First-principles data

1. ScAlN2(11-20) surface (P3m1), 10.0 Å film: WC electron affinity 2.07 eV
2. ScGe2SbTe5 (P3m1), neutral Te vacancy (next to 3 Sc), 36-atom cell: rev-vdW-DF2 calculated max. energy gap near EF 0.452 eV, calculated E_LUMO − E_HOMO 0.000 eV
3. TaMo2CrN4 (P3m1), neutral chromium-site vacancy, 32-atom cell: DFT-PBEsol (remark: doubtful: the cells may be in different spin or electronic states, so their differences needn't come from the stated change) average DOS within approximately ±0.4 eV of the Fermi level 0.313 states/eV per atom, DOS spin polarization near EF 10.55 %, total spin moment ms of the cell 2.422 μB, largest single-site spin moment (m_max) 0.672 μB
4. MgZnTe2 (R3m), neutral antisite tellurium on the zinc sublattice (site 2 of 2), 32-atom cell: DFT-r2SCAN mean outward relaxation of the nearest neighbours around the defect 0.283 Å, maximum host-atom displacement 0.371 Å
5. NaHS (sodium bisulfide) (P21/m), neutral hydrogen-site vacancy, 36-atom cell: DFT-r2SCAN calculated max. energy gap near EF 3.168 eV, calculated E_LUMO − E_HOMO 0.696 eV
6. GaN (gallium mononitride), (10-10) slab, 5.6 Å film: DFT (LDA) (remark: doubtful: it includes the strain energy of another functional's geometry) specific surface energy 1.86 J/m^2
7. HfSnS2Se2 (Pm): LAK (remark: doubtful: it includes the strain energy of another functional's geometry) ΔHf -0.97 eV per atom
8. BaAg2Ga (R-3m), (11-20) surface, 6.9 Å film: DFT-PBEsol average nearest-neighbor distance ⟨dNN⟩ 2.835 Å, film thickness (nucleus to nucleus) 4.770 Å, minimum distance between any two atoms 2.650 Å
9. Li2TaNbO6 (R3), neutral hydrogen interstitial, 40-atom cell, from the pure elements: DFT-PBE formation enthalpy 1.45 eV
10. Pd (palladium), (110) slab, 12.5 Å film: DFT-PBE specific surface energy 1.60 J/m^2 [experimental value: Pd (fcc, Fm-3m): mean surface energy 2.1 J/m²]
11. Hf2TiN3 (I4/mmm): DFT-PBE a-axis lattice constant 3.151 Å, c 13.44 Å, theoretical density 11.12 g cm⁻³, average nearest-neighbor distance ⟨dNN⟩ 2.186 Å, minimum distance between any two atoms 2.142 Å
12. BN (boron nitride) (P-6m2), 2D sheet, 1 layer: DFT (LDA) ΔHf -1.51 eV per atom
13. Mg3CdZn4O8 (Pm), neutral Mg vacancy (site 3 of 3), 32-atom cell: DFT-r2SCAN total spin moment ms of the cell 2 μB, largest single-site spin moment (m_max) 0.372 μB
14. PtNiGe2 (P4mm): DFT-PBEsol mean atomic volume 14.4 Å³ per atom
15. MoPb2(0001) surface (P6222), 7.6 Å film: MACE-MPA-0 (machine-learned potential) specific surface energy 0.50 J/m^2
16. SnSSe (Cm), antimony on the selenium site (site 1 of 3), 1 in 9: DFT-HSE06 total spin moment ms of the cell 1 μB, largest single-site spin moment (m_max) 0.246 μB
17. Cd5HgS6 (Cm), neutral sulfur-site vacancy (site 3 of 6), 24-atom cell, from the pure elements: DFT (LDA) (remark: doubtful: it includes the strain energy of another functional's geometry) formation enthalpy 3.16 eV
18. Ca2SbBr (P-6m2), (11-20) surface, 10.6 Å film: DFT-PBEsol average nearest-neighbor distance ⟨dNN⟩ 3.020 Å, film thickness (nucleus to nucleus) 8.778 Å, minimum distance between any two atoms 3.008 Å
19. D019 Ti3In (P63/mmc), (0001) surface, 9.5 Å film: revPBE average DOS within approximately ±0.2 eV of the Fermi level 1.639 states/eV per atom
20. Cd2Mn3Te5 (R3m), (11-20) surface, 9.0 Å film: PET-OMat-S (machine-learned potential) (remark: not the ground state) specific surface energy 0.25 J/m^2
21. Ta5As4 (I4/m), neutral tantalum-site vacancy (13-fold site), 27-atom cell, As-rich: DFT-PBEsol formation enthalpy 1.97 eV
22. L11 NiCu(11-20) surface, 7.4 Å film: DFT-PBEsol work function 4.63 eV
23. FeB-type titanium monosilicide (Pnma), hafnium on the titanium site, 6.25% Hf: DFT-PBE average DOS within approximately ±0.4 eV of the Fermi level 0.392 states/eV per atom
24. HgFeAl4S8 (F-43m), neutral sulfur-site vacancy (next to 3 Al and 1 Fe), 28-atom cell, from the pure elements: MACE-MPA-0 (machine-learned potential) formation enthalpy 2.77 eV